Computed values

We ran SevenNet-l3i5 (machine-learned potential) on ZnBeSe2 [I-42d] and found that its ΔH_f is -0.76 eV per atom.

When BiPbPtO6 [P312] is calculated with r²SCAN, the ΔH_f is -0.86 eV per atom.

When TeO3 (tellurium trioxide) [P6322] is calculated with WC, the ΔH_f is -0.86 eV per atom. Experiment gives TeO3 (R-3c) a formation enthalpy of -83.6 kcal/mol.

We ran HSE06 on SnHf3Se5Te3 [P3m1] (remark: doubtful: it includes the strain energy of another functional's geometry) and found that its ΔH_f is -1.05 eV per atom.

When ZnAgAu2 [Pm] is calculated with GGA-PBEsol, the ΔH_f is -0.10 eV per atom.

When InCuNi2 [P4/mmm] is calculated with r²SCAN, the ΔH_f is -0.06 eV per atom.

When Al6TaCu [P4/mmm] is calculated with r²SCAN, the ΔH_f is -0.12 eV per atom.

We ran AM05 on Pd4RuTi3 [P4/mmm] (remark: doubtful: it includes the strain energy of another functional's geometry) and found that its ΔH_f is -0.63 eV per atom.

When ordered Cs0.5K0.5MgSb0.75As0.25 [I4mm] is calculated with r2SCAN+SOC, the ΔH_f is -0.75 eV per atom.

When Ta2ZrSiC2 [P63mc] is calculated with GGA-PBEsol, the ΔH_f is -0.74 eV per atom.

We ran r²SCAN on CsRbTe [F-43m] and found that its ΔH_f is -1.22 eV per atom.

When CsRb3K2Tl2Te4 [Pm] is calculated with GGA-PBEsol, the ΔH_f is -0.77 eV per atom.